PBEsol gives a neutral Ag interstitial in LaAg2 (Fd-3m) (24-atom cell) an average DOS within approximately ±0.4 eV of the Fermi level of 0.741 states/eV per atom.

r2SCAN+rVV10 gives a (0 0 1)-oriented surface of diamond-cubic Ge (Fd-3m) (10.0 Å film, hydrogen-capped) an E_vac − E_CBM of 3.4 eV.

HSE06 predicts that zinc-blende AlP (F-43m) (remark: doubtful: the pseudopotential, basis or grid may have caused an error) has a calculated bandgap of 2.5 eV. In the lab, it shows a band gap of 2.45 eV (300 K).

PBEsol gives the (100) surface of ScVSn2 (Pmn21) (4.2 Å film) an average nearest-neighbour interatomic distance of 2.838 angstrom, a film thickness measured between the outermost atomic centers of 2.693 angstrom and a smallest interatomic separation of 2.804 angstrom.

PBEsol gives neutral interstitial Co in CoNiSi4 (R-3m) (24-atom cell) a maximum atomic displacement in the host lattice of 0.084 angstrom.

PBEsol gives a neutral Cu interstitial in Zn2HfSnO6 (R3) (40-atom cell, from the pure elements) (remark: doubtful: it includes the strain energy of another functional's geometry) an E_form of 3.2 eV.

r²SCAN predicts that HfZrNb4C2N4 (C2/m) has a formation energy from the elements of -1.3 eV/atom.

LDA predicts that the (100) surface of MgAl2 (Cmcm) (4.2 Å film) has a WF of 3.6 eV.

vdW-DF-cx predicts that neutral Ti on the Ga site in Ti2GaC MAX phase (32-atom cell) has an average DOS within approximately ±0.4 eV of the Fermi level of 0.494 states/eV per atom.

PBEsol predicts that Au substituting for Co in HfCoNiSi2 (I-4m2) (11.1% Au) has an average DOS within approximately ±0.4 eV of the Fermi level of 0.616 states/eV per atom, a DOS spin polarization near EF of -1.66 % and a highest spin magnetic moment among all atomic sites of 0.413 Bohr magnetons.

PET-OMAD-S (machine-learned potential) gives a (0 1 0)-oriented surface of PtPd2Ni3Si3 (Amm2) (21.3 Å film) a surface energy per unit area of 2.0 J/m².

LDA+U predicts that a (1 0 0)-oriented surface of Bi2NbVO8 (I-4m2) (7.4 Å film) has an E_vac − E_CBM of 4.4 eV.

PBE+D3(BJ) predicts that Sc4COCl4 (P2/m) has an average DOS within approximately ±0.2 eV of the Fermi level of 0.307 states/eV per atom.

PBEsol predicts that GaAlS3 (R-3) has a formation energy from the elements of -0.8 eV/atom.

PBE gives Sn substituting for Ge (next to 4 Ge) in SiGe (R-3m) (1 in 16) a substitutional energy of 0.5 eV.

LDA gives Cr3Te (Fm-3m) a net magnetic moment μ of 0.2 μ_B/atom.